DFT results

Compound; Symmetry; Functional; Migration energy E_m of He_i along the easiest route [eV]
Ba2Al2I; P63/mmc, No. 194; r2SCAN (on a learned potential's structures, which DFT didn't relax again where its forces were small, with any size correction from that potential's own relaxations); 0.42